Simulation summary

We ran r2SCAN+rVV10 on rescaled r2SCAN geometries on interstitial P in Cu in Fm-3m (under 1 bar each of PH3 and H2, if no compound forms) (remark: not checked against measurements) and found that its log10 of the phosphorus solubility (atoms per host atom) at 100 °C is -29.8, its log10 of the phosphorus solubility (atoms per host atom) at 400 °C is -15.7 and its log10 of the phosphorus solubility (atoms per host atom) at 800 °C is -9.1.
We ran r2SCAN+rVV10 on rescaled r2SCAN geometries on the Pᵢ defect in titanium disilicide in No. 70 (kick-out configuration with P on the Si site, in equilibrium with 1 bar PH₃ and 1 bar H₂, provided no compound precipitates) (remark: not checked against measurements; a lower, broken-up form of the interstitial isn't counted) and found that its log10 of the phosphorus solubility (atoms per host atom) at 100 °C is -25.7, its log10 of the phosphorus solubility (atoms per host atom) at 400 °C is -13.6 and its log10 of the phosphorus solubility (atoms per host atom) at 800 °C is -7.8.
We ran PBEsol on rescaled r2SCAN geometries on the P–vacancy complex in iridium in No. 225 (equilibrated vacancies, P_PH₃ = P_H₂ = 1 bar, provided no compound phase forms) (remark: not checked against measurements) and found that its log10 of the phosphorus solubility (atoms per host atom) at 100 °C is -9.7 and its log10 of the phosphorus solubility (atoms per host atom) at 400 °C is -4.3.
When the Pᵢ defect in ruthenium aluminide in No. 221 (at 1 bar P2, assuming no compound formation) is calculated with RPBE on rescaled r2SCAN geometries (remark: not checked against measurements), the log10 of the phosphorus solubility (atoms per host atom) at 100 °C is -32.7, the log10 of the phosphorus solubility (atoms per host atom) at 400 °C is -20.3 and the log10 of the phosphorus solubility (atoms per host atom) at 800 °C is -14.6.
We ran PBEsol on rescaled r2SCAN geometries on the Pᵢ defect in tungsten in No. 229 (at 1 bar P2, assuming no compound formation) (remark: not checked against measurements) and found that its log10 of the phosphorus solubility (atoms per host atom) at 100 °C is -65.1, its log10 of the phosphorus solubility (atoms per host atom) at 400 °C is -38.2 and its log10 of the phosphorus solubility (atoms per host atom) at 800 °C is -25.6.
When P trapped at a vacancy in Ru in P63/mmc (vacancies in equilibrium, under 1 bar of P2, if no compound forms) is calculated with r2SCAN+rVV10 on rescaled r2SCAN geometries (remark: not checked against measurements; beyond the dilute limit, so only a formal value), the log10 of the phosphorus solubility (atoms per host atom) at 100 °C is 7.2, the log10 of the phosphorus solubility (atoms per host atom) at 400 °C is 2.5 and the log10 of the phosphorus solubility (atoms per host atom) at 800 °C is 0.4.
When the Pᵢ defect in scandium trialuminide in No. 221 (PH₃/H₂ atmosphere at 1 bar per gas, in the absence of compound formation) is calculated with RPBE on rescaled r2SCAN geometries (remark: not checked against measurements), the log10 of the phosphorus solubility (atoms per host atom) at 100 °C is -24.6, the log10 of the phosphorus solubility (atoms per host atom) at 400 °C is -13.1 and the log10 of the phosphorus solubility (atoms per host atom) at 800 °C is -7.7.
We ran RPBE on rescaled r2SCAN geometries on the Pᵢ defect in titanium aluminide in No. 123 (at 1 bar P2, assuming no compound formation) (remark: not checked against measurements; run without spin, though r2SCAN would give the crystal moments) and found that its log10 of the phosphorus solubility (atoms per host atom) at 100 °C is -8.2, its log10 of the phosphorus solubility (atoms per host atom) at 400 °C is -6.9 and its log10 of the phosphorus solubility (atoms per host atom) at 800 °C is -6.3.